Simulation summary

With r2SCAN+rVV10, we obtain for a polar o-phase (Pca21) ZrO2 (001) film with 6 layers of metal ions and vacuum on both sides (c as the polar axis, per 1×2 cell of area 53 Å²: 2 Gd replacing Zr in the innermost layers, 1 O missing, negative surface decorated with 2 H⁺ and positive surface with as many OH⁻) (remark: not checked against measurements; the doped film is only metastable) an average effective coordination number (ECN) of gadolinium atoms of 5.8, an average nearest-neighbor bond length of Gd of 2.271 Å, an avg. Gd partial charge (Bader) of 2.09 e, a distance between the two closest Gd atoms of 3.46 Å, a d_min(Gd–V_O) of 1.94 Å and a mean bond-vector change far from the dopant atoms of 0.15 Å.